Computed values

Task: estimate the PBEsol result for a neutral O vacancy (5-fold site) in CsSr2Nb3O10 [P4/mmm] (32-atom cell, from the pure elements).
Answer: defect formation energy 5.02 eV